Calculated properties

amorphous Ta₂O₅ surface bearing 4.7 OH groups per nm², reaction O-H* + O-Ta(NtBu)(NEt2)2* → (O)2Ta(NtBu)(NEt2)* + HNEt2 (later ligand exchange; following O-H* + Ta(NtBu)(NEt2)3 → O-Ta(NtBu)(NEt2)2* + HNEt2; the grafted Ta is bonded to one O of the surface), 1.27 nm² cell by r²SCAN+rVV10 (remark: may be largely strain; one patch of a glass that a learned potential made; other bonds change too; the starting surface has a lower form) -> bond distance of the new Ta-O bond in the product state 1.93 Å